Simulation summary

Calculations on hafnium tantalum tungsten carbide (Hf$_{2}$Ta$_{3}$WC$_{6}$) in P-3m1 with HSE06 yield a computed E$_{g}$ of 0.0 eV.

Calculations on the Ba-Cd-Au-Zn compound BaCdAu$_{2}$Zn in F222 with MACE-MPA-0 (machine-learned potential) yield a cell volume per atom of 25 Å³/atom.

With HSE06, we obtain for NaBaBO$_{3}$ in C2/m (remark: doubtful: it includes the strain energy of another functional's geometry) a formation enthalpy of -2.6 eV atom⁻¹.

Calculations on ordered Mg$_{0.4}$Hg$_{0.2}$Zn$_{0.4}$Te in R3m with LDA yield a formation enthalpy of -0.4 eV atom⁻¹.